- trigonal FrCe(SO$_{4}$)$_{2}$ (P-3): r²SCAN+U magnetic moment per atom 0.08 Bohr magnetons per atom
- orthorhombic La$_{2}$MnScS$_{5}$ (Cmc2$_{1}$): r²SCAN magnetic moment per atom 0.00 Bohr magnetons per atom
- monoclinic CrRh$_{3}$Ir$_{6}$ (P2$_{1}$/m): r²SCAN magnetic moment per atom 0.00 Bohr magnetons per atom
- RbK₂CeBr₆ (#14): r²SCAN+U magnetic moment per atom 0.10 Bohr magnetons per atom
- NiVBr6 (P-31m): r²SCAN+U+rVV10 magnetic moment per atom 0.38 Bohr magnetons per atom
- trigonal BiMnPaO$_{6}$ (P312): r²SCAN+U magnetic moment per atom 0.00 Bohr magnetons per atom
- Li5MnOF5 (P-6m2): r²SCAN+U magnetic moment per atom 0.00 Bohr magnetons per atom
- Y2ZnIn2 (Amm2): r²SCAN magnetic moment per atom 0.11 Bohr magnetons per atom
- monoclinic VNiIr (Cm): r²SCAN magnetic moment per atom 0.00 Bohr magnetons per atom
- trigonal Tl$_{2}$PuBr$_{6}$ (P-31m): r²SCAN+rVV10 magnetic moment per atom 0.00 Bohr magnetons per atom
- monoclinic Cu$_{2}$MgV$_{2}$O$_{8}$ (C2/m): r²SCAN+U magnetic moment per atom 0.00 Bohr magnetons per atom
- Fe2PuI8 (C2/m): r²SCAN+U+rVV10 magnetic moment per atom 0.00 Bohr magnetons per atom